{"formula": "MnFePt", "sg": "P3m1", "xc": "LDA", "ρ [g/cm3]": 14.38, "nearest-neighbor distance averaged over all atoms [angstrom]": 2.400, "cell parameter a [angstrom]": 2.571, "c [angstrom]": 6.173, "average of the 12 shortest interatomic distances from the Pt site [angstrom]": 2.612}
{"formula": "CdZn₃SeTe₃", "sg": "Pmm2", "xc": "GGA-PBEsol", "average electron effective mass [m_e]": 0.08}
{"formula": "B1 LiF", "xc": "r²SCAN", "T_m [K]": 1201, "measured": "melting point = 848.2 °C (single crystal)"}
{"formula": "Sr₂TiO₄", "sg": "I4/mmm", "case": "on the lattice of Sr2HfO4", "xc": "r²SCAN", "nearest-neighbor distance averaged over all atoms [angstrom]": 2.170, "average of the 6 shortest interatomic distances from the Ti site [angstrom]": 2.019}